Simulation summary

[r²SCAN] RbS2Sb (C2/c): E_form = -0.86 eV per atom
[PBEsol+DMFT at 600 K with U = 6.8 eV] BeCoCl4 (I-4), u: 6.8, double counting: following, kelvin: 600: magnetic-ion share of the DMFT DOS at the gap edge where that share is smaller (0 if gapless or if a wide band sets the gap) = 85 %